r2SCAN+rVV10 run on antiparallel bilayer of H-WTe2 on HfS2 in AbC BaB stacking, sites lettered from the bottom, anions in capitals, strained to a common lattice (remark: not checked against measurements; rough, as the gap is nearly or fully closed) finished: energy relative to AbC AcA stacking = 26.76 meV per unit cell, vdW gap d_vdW (atomic plane to atomic plane) = 3.421 angstrom, potential step (top vacuum minus bottom vacuum) = 272.6 mV, in-plane rigid-layer mode frequency = 9.1 cm-1, rigid-layer LBM frequency = 25.0 cm-1, interlayer charge transfer (electrons moved from the lower to the upper layer) = -8.08 ×10¹² cm⁻²